At the RPBE//r2SCAN+rVV10 level, the reaction H* + H* → H2(g) (recombinative desorption) at two top atoms that face each other across a trough (Ga-H and As-H) on GaAs (110) surface, otherwise clean (1.35 nm² cell) (remark: r2SCAN+rVV10 missed its lab check on barriers) shows an activation barrier of 0.56 eV and a reverse barrier (from the adsorbed products) of 1.00 eV.